First-principles data

## ZrRb2H6 (space group Ama2, No. 40)
r²SCAN results
energy of formation: -0.4 eV/atom

## HgTlNa2Cl6 (space group R3, No. 146)
r²SCAN+rVV10 results
energy of formation: -1.4 eV/atom

## ZnCu2Fe (space group P4mm, No. 99)
r²SCAN results
energy of formation: 0.0 eV/atom

## AlMn5Sc2B2 (space group P4/mbm, No. 127)
r²SCAN results
energy of formation: -0.3 eV/atom

## Au6HfY2 (space group C2/m, No. 12)
r²SCAN results
energy of formation: -0.7 eV/atom

## SnMnCuTe3 (space group P2_1/m, No. 11)
r²SCAN+rVV10 results
energy of formation: -0.3 eV/atom

## Cu5Ta (space group P4/mmm, No. 123)
r²SCAN results
energy of formation: 0.1 eV/atom

## Cu5LiBr6 (space group P3m1, No. 156)
r²SCAN+rVV10 results
energy of formation: -0.5 eV/atom

## Rh5Si3 (space group Pbam, No. 55)
r²SCAN results
energy of formation: -0.8 eV/atom

## PuCs2O4 (space group I4/mmm, No. 139)
r²SCAN+U results
energy of formation: -2.4 eV/atom

## OsNiBi2O8 (space group P-1, No. 2)
r²SCAN+U results
energy of formation: -1.2 eV/atom

## La4BiTeSe2 (space group P2/m)
r²SCAN+rVV10 results
energy of formation: -1.9 eV/atom

## SnZnRh (space group P4/nmm, No. 129)
r²SCAN results
energy of formation: -0.3 eV/atom

## FrS3 (space group P-1, No. 2)
r²SCAN+rVV10 results
energy of formation: -0.7 eV/atom

## Al5LiSe8 (space group P-42m, No. 111)
r²SCAN+rVV10 results
energy of formation: -1.1 eV/atom

## Hf2Ti3Zn3 (space group Pmmm)
r²SCAN results
energy of formation: -0.2 eV/atom

## Ga2InAu2 (space group P6_3/mmc, No. 194)
r²SCAN results
energy of formation: -0.3 eV/atom

## Sc2Rh5GaB2 (space group P4/mbm)
r²SCAN results
energy of formation: -1.0 eV/atom

## V3K2CsF12 (space group P-1, No. 2)
r²SCAN+U results
energy of formation: -3.2 eV/atom

## Fe2Na3S4 (space group Pnma, No. 62)
r²SCAN results
energy of formation: -1.0 eV/atom

## Al2Ag (space group P3m1, No. 156)
r²SCAN results
energy of formation: 0.0 eV/atom

## HfK2Cl8 (space group C2/m, No. 12)
r²SCAN+rVV10 results
energy of formation: -1.9 eV/atom

## HfPtCu (space group Cmcm)
r²SCAN results
energy of formation: -0.8 eV/atom

## BaCuTe2O6 (space group C2/c, No. 15)
r²SCAN+U results
energy of formation: -1.6 eV/atom